DFT results

Crystal & Space group & System & Functional & Remark & Result & observed \\
\hline
GeS2 & I-42d & at 2 GPa & PET-OMat-S (machine-learned potential) & - & direction-averaged lattice contribution to the thermal conductivity at room temperature 4.750 W m-1 K-1; κ$_{ph}$(300 K) perpendicular to the c axis 3.784 W m-1 K-1; κ$_L$ along the c axis at room temperature 6.683 W m-1 K-1; κ$_l$,avg (300 K, no isotope scattering) 4.880 W m-1 K-1 & - \\
monoclinic ordered Ga$_{0.5}$Al$_{0.5}$BP$_2$ & Cm & - & TPSSh & - & calculated band gap E$_g$ 1.3 eV & - \\
trigonal Ga$_6$N$_2$P$_3$As & P3m1 & +3% (0001) biaxial strain & r2SCAN-L & - & atomic volume 19 Å³/atom & - \\
orthorhombic Zr$_3$C & Immm & - & HSEsol & - & D(E) averaged from about 0.2 eV below to about 0.2 eV above E$_F$ 0.615 states/eV per atom; ⟨v$_F$⟩ 3.698 10⁵ m/s & - \\
cubic Fr$_2$PdH$_6$ & Fm$\bar{3}$m & at 2 GPa & GGA-PBEsol & without LO-TO splitting & ω$_{max}$(Γ) 1966 cm⁻¹ & - \\
rock-salt magnesium oxide & - & uniaxial strain ∥ [110]: +0.8% & HSE06 & - & calculated band gap E$_g$ 6.4 eV & unstrained MgO (Fm-3m): band gap 7.8 eV (direct) \\
orthorhombic NbWAlCu & Pmm2 & - & GGA-PBEsol & - & lowest zone-centre optic mode frequency (negative when imaginary) -96.91 cm⁻¹ & - \\
tetragonal BaAgGa$_3$ & I$\bar{4}$m2 & - & r²SCAN & - & volumetric mass density 6.612 g/cc; mean NN distance 2.834 Å; lattice parameter along the a axis 4.559 Å; c 10.98 Å; average distance from the Ag site to its 4 nearest neighbors 2.683 Å & - \\
tetragonal Ir$_2$PdZn$_4$ & I4/mmm & - & GGA-PBEsol & - & electrical resistivity at 300 K 7 micro-ohm cm & - \\
tetragonal ZnHfN$_2$ & I$\bar{4}$2d & +2.4% biaxial (001) strain at constant perpendicular cell length & GW (G0W0 from HSE06) & - & calculated minimum vertical band gap 3.992 eV & - \\
orthorhombic Sc$_2$ZrN$_2$ & Immm & - & GGA-PBEsol & - & D(E) averaged from about 0.4 eV below to about 0.4 eV above E$_F$ 0.477 states/eV per atom & - \\
orthorhombic MoPt$_2$ & Immm & uniaxial strain ∥ [010]: -3% & r²SCAN & - & D(E) averaged from about 0.2 eV below to about 0.2 eV above E$_F$ 0.591 states/eV per atom; ⟨v$_F$⟩ 5.309 10⁵ m/s; strain energy per atom 10.94 meV atom⁻¹; uniaxial stress σ (positive in tension) -7.644 GPa & - \\
FeGa2Se4 & P-42m & - & LAK & not the ground state & calculated band gap E$_g$ 0.3 eV & - \\
trigonal AlB$_2$Sb$_3$ & P3m1 & - & HSE06 & - & calculated band gap E$_g$ 0.3 eV & - \\
orthorhombic Tl$_3$H$_2$F & Immm & at 1.5 GPa & GGA-PBEsol & - & atomic volume 17 Å³/atom & - \\
triclinic AgSnCl$_3$ & P1 & - & GGA-PBEsol & - & electron effective mass 0.98 mₑ & - \\